DFT results

Compound & Case & Theory & Remark & Average length of bonds to Si [Å] \\
\hline
tetragonal (P42/nmc) Hf$_{0.5}$Zr$_{0.5}$O$_{2}$ co-doped with Gd on 12.5% and Si on 6.25% of the cation sites, with compensating vacancies on 3.12% of the O sites & zero stress, one Hf$_{13}$Zr$_{13}$Gd$_{4}$Si$_{2}$O$_{62}$ special quasirandom structure (SQS) & r2SCAN+rVV10 & the tetragonal cell is distorted, and is tetragonal only on average & 1.659 \\